With EAM (force field), we obtain for hcp Au (P6_3/mmc) (-0.5% biaxial strain parallel to (11-20)) a softest optical mode frequency at q = 0 (negative if unstable) of 50.74 1/cm.
With HSE06@PBE, we obtain for SrLaGaO4 (I4mm) (-0.75% biaxial strain in the (110) plane) a calculated VBM–CBM gap of 5.23 eV.
Calculations on Zn2SSe (R-3m) with SevenNet-0 (machine-learned potential) yield a bulk modulus B of 82 GPa.
Calculations on HfTiN2 (P4/mmm) with DFT-PBE yield a softest optical mode frequency at q = 0 (negative if unstable) of 203.8 1/cm.
With CHGNet 0.3.0 (machine-learned potential), we obtain for CrSb2 (Pnn2) (-3.6% uniaxial strain along [010]) a ΔE vs. the undeformed cell of 2.368 meV per atom and a uniaxial stress σ (positive in tension) of -0.850 GPa.
With PET-OMAD-S (machine-learned potential), we obtain for CdMg3S2Se2 (Cmm2) (+0.75% biaxial strain in the (001) plane) a volume of 24.9 Å3/atom.
Calculations on Ga5AlP6 (Cm) (+1.5% biaxial strain parallel to (001)) with DFT-PBEsol yield an electron band mass of 0.29 mₑ.
With DFT-PBEsol, we obtain for Fe4Co4CN (P4/mmm) a N(EF) of 1.115 states/eV per atom and a near-EF spin polarization of -27.30 %.